Formula & Space group & Case & Theory & Result \\
\hline
MgLaSn & P4/nmm & (100) surface, 13.8 Å film & r2SCAN+SOC & work function 3.41 eV \\
Ta$_3$Mo & I4/mmm & - & DFT-r2SCAN & density of states within about 0.2 eV of the Fermi level 1.006 states/eV per atom \\
TiSn$_4$S$_9$Se & P1 & neutral Sn-on-S antisite defect (Sn$_{S}$) (site 9 of 9), 30-atom supercell, referenced to the pure elements & r2SCAN+D3(BJ) & formation energy 2.26 eV \\
BaMn$_2$PAs & I4mm & - & DFT-PBEsol & computed band gap 0.00 eV \\